With DFT-r2SCAN, we obtain for OsRuW(013) (Ama2) a surface energy γ of 2.9 J/m².

With DFT-r2SCAN, we obtain for the (211) surface of ZnBe31O32 (I-4m2) a surface energy γ of 2.4 J/m².

With DFT-r2SCAN, we obtain for the (11-20) surface of KGa4AlSnP6 (P3m1) a surface energy γ of 0.9 J/m².

Calculations on Si13As9(001) (P2/m) with DFT-r2SCAN yield a surface energy γ of 0.3 J/m².

With DFT-PBEsol, we obtain for Ni12B3P(011) (Pm) (NM calculation) a surface energy γ of 2.4 J/m².

With r²SCAN+rVV10, we obtain for the (001) surface of K2NaGaH2F4 (I4/mmm) a surface energy γ of 0.5 J/m².

With DFT-r2SCAN, we obtain for lutetium borate(11-22) (P6_3/m) a surface energy γ of 1.1 J/m².

With DFT-r2SCAN, we obtain for SnAlCo4Mn2(11-26) (R-3m) a surface energy γ of 2.2 J/m².

With DFT-r2SCAN, we obtain for Ni4Co3LiSi14(30-1) (C2/m) (NM calculation) a surface energy γ of 1.4 J/m².

Calculations on the (21-30) surface of AuBe2 (P63/mmc) with DFT-r2SCAN yield a surface energy γ of 1.6 J/m².

With DFT-r2SCAN, we obtain for LaBa2As2Br(01-13) (P-3m1) a surface energy γ of 0.4 J/m².

With r²SCAN+rVV10, we obtain for RuMo5(02-21) (P-3m1) a surface energy γ of 3.3 J/m².

Calculations on Cu2SiTe3(011) (Pnnm) with DFT-r2SCAN yield a surface energy γ of 0.2 J/m².

With r²SCAN+rVV10, we obtain for Sb2Br5Cl(20-1) (P1) a surface energy γ of 0.1 J/m².

With DFT-r2SCAN, we obtain for Ir2MgSc2Sb2(113) (P-4m2) a surface energy γ of 1.1 J/m².

With DFT-PBEsol, we obtain for Ga3V11TiSi(001) (Cm) a surface energy γ of 2.4 J/m².